Calculated properties

Formula, Symmetry, System, Functional, Result
BaLa2Zn3(1 1 0) slab, P4/mmm, slab thickness = 8.0 Å, DFT (r2SCAN), mean distance to the nearest neighbour 3.173 Å; distance between the film's outermost nuclei 6.143 Å; shortest distance between two atoms 3.058 Å
YAuCuSi2, -, "(100) thin film, ≈10 Å thick, Au → Pd substitution at the outermost Au sites", DFT (PBEsol), mean distance to the nearest neighbour 2.503 Å; height between the outermost atoms 8.500 Å; distance from a replaced site to the nearest atom of the rest of the film 2.355 Å
KNa2Sb, Fm-3m, "(110) surface, 5.4 Å film", DFT (PBEsol), mean distance to the nearest neighbour 3.167 Å; distance between the film's outermost nuclei 3.576 Å; shortest distance between two atoms 3.100 Å
Ti6Pb2O(10-10) slab, P-3m1, slab thickness = 5.1 Å, DFT (r2SCAN), mean distance to the nearest neighbour 2.273 Å; distance between the film's outermost nuclei 3.752 Å; shortest distance between two atoms 2.011 Å
Fe3PtPd2(1 1 0) slab, Pmmm, slab thickness = 8.7 Å, DFT (PBEsol), mean distance to the nearest neighbour 2.582 Å; distance between the film's outermost nuclei 6.492 Å; shortest distance between two atoms 2.558 Å
Ti4CoGe3(1 0 1) slab, I4/mcm, slab thickness = 6.6 Å, DFT (r2SCAN), mean distance to the nearest neighbour 2.479 Å; distance between the film's outermost nuclei 5.439 Å; shortest distance between two atoms 2.301 Å
YbPtGe(0 0 1) slab, Pnma, slab thickness = 14.9 Å, DFT (r2SCAN), mean distance to the nearest neighbour 2.667 Å; distance between the film's outermost nuclei 13.95 Å; shortest distance between two atoms 2.459 Å
Ti2MoC3(0 0 1) slab, Pnma, slab thickness = 4.6 Å, DFT (r2SCAN), mean distance to the nearest neighbour 2.104 Å; distance between the film's outermost nuclei 3.085 Å; shortest distance between two atoms 2.003 Å